First-principles data

We ran harmonic transition-state theory on rev-vdW-DF2 on the elementary step NHN* + * → N<sub>2</sub>* + H* on Ru(10-11) (remark: this method missed its lab check on barriers) and found that its log10 of the forward rate constant in s⁻¹ (200 °C) is 6.0, its log10 of the forward rate constant in s⁻¹ (300 °C) is 7.3, its log10 of the forward rate constant in s⁻¹ (400 °C) is 8.2 and its log10 of the backward rate constant in s⁻¹ (300 °C, per site at unit coverages) is 3.2.
When the CH<sub>2</sub>CHCH<sub>2</sub>* + O* → CH<sub>2</sub>CCH<sub>2</sub>* + OH* step on the (111) surface of Mo is calculated with harmonic transition-state theory on r2SCAN+rVV10//rev-vdW-DF2 (remark: the same calculation in rev-vdW-DF2 missed its lab check on barriers), the log10 of the forward rate constant in s⁻¹ (200 °C, per site at unit coverages) is 0.9, the log10 of the forward rate constant in s⁻¹ (300 °C, per site at unit coverages) is 3.0, the log10 of the forward rate constant in s⁻¹ (400 °C, per site at unit coverages) is 4.5 and the log10 of the backward rate constant in s⁻¹ (300 °C, per site at unit coverages) is 7.1.
We ran harmonic transition-state theory on optB88-vdW//rev-vdW-DF2 on SiIOC(CH<sub>3</sub>)(CHC(CH<sub>3</sub>)(O))* → acac* + SiI* on the Ru/Si-terminated (110) surface of CsCl-type RuSi (acac: acetylacetonate) (remark: the same calculation in rev-vdW-DF2 missed its lab check on barriers) and found that its log10 of the forward rate constant in s⁻¹ (200 °C) is 6.0, its log10 of the forward rate constant in s⁻¹ (300 °C) is 7.0, its log10 of the forward rate constant in s⁻¹ (400 °C) is 7.7 and its log10 of the backward rate constant in s⁻¹ (300 °C, per site at unit coverages) is 11.5.
We ran harmonic transition-state theory on RPBE//rev-vdW-DF2 on the surface reaction Co(CH<sub>3</sub>NC(CH<sub>2</sub>)NCH<sub>3</sub>)(ads) → Co(ads) + CH<sub>3</sub>NC(CH<sub>2</sub>)NCH<sub>3</sub>(ads) on CoSi<sub>2</sub>(111) (Si termination) (remark: no saddle was found on the path) and found that its log10 of the forward rate constant in s⁻¹ (200 °C) is 12.0, its log10 of the forward rate constant in s⁻¹ (300 °C) is 12.3, its log10 of the forward rate constant in s⁻¹ (400 °C) is 12.5 and its log10 of the backward rate constant in s⁻¹ (300 °C, per site at unit coverages) is 8.6.